tetragonal ordered Mg0.4Zn0.6O (#139), +3% biaxial strain in the (001) plane, other dimensions held
functional: DFT (PBEsol)
energy relative to the unstrained cell: 18.39 meV/atom
mean in-plane stress, positive in tension: 9.735 GPa

GaB2Sb3 (Imm2)
functional: MS-PBEl
computed smallest direct gap: 0.509 eV

trigonal ordered Sc0.5Al0.5N (#156)
functional: DFT (PBEsol)
remark: without LO-TO splitting
highest zone-center phonon frequency: 662 cm⁻¹

HgCd6SeTe6 (R3m)
functional: HSE06 hybrid DFT
mean electron effective mass: 0.09 electron masses

ZrMoNiSi3 (Amm2)
functional: HSE06 hybrid DFT
volume: 15 Å³ per atom

cubic CuSnTa6 (#200)
functional: SevenNet-0 (machine-learned potential)
formation energy: 0.0 eV per atom

cubic Ga2PtRu (#225)
functional: DFT (PBEsol)
density of states within about 0.2 eV of the Fermi level: 0.409 states/eV per atom
Drude plasma energy (mean over directions): 5.187 eV
resistivity times mean free path, ρλ (mean over directions): 14.43 10⁻¹⁶ Ω m²

CoMn3Ni4 (P4/mmm), +2.4% uniaxial strain along [110]
functional: DFT (PBEsol)
remark: not the ground state
volume: 11 Å³ per atom

hexagonal GaMgNi2 (#194)
functional: PET-OMat-S (machine-learned potential)
elastic constant C44: 41.95 GPa
Poisson's ratio (Hill average): 0.286
longitudinal speed of sound in a polycrystal: 5.069 km/s
transverse speed of sound in a polycrystal: 2.775 km/s
elastic Debye temperature: 380.8 K

monoclinic ordered Sc0.5Al0.5BN2 (#6)
functional: PET-MAD-S 1.6 (machine-learned potential)
highest zone-centre vibration of the computed cell: 1098 cm⁻¹

rhombohedral CGaNb2 (#166)
functional: optB86b-vdW
density of states within about 0.2 eV of the Fermi level: 0.450 states/eV per atom
mean Fermi velocity: 4.789 10⁵ m/s

tetragonal NNbO2Sr (#99)
functional: r2SCAN meta-GGA
remark: without LO-TO splitting
highest zone-center phonon frequency: 830 cm⁻¹